Simulation summary

Calculations on Ti₆ON₂ in #58 with r²SCAN yield a bulk modulus of 205 GPa.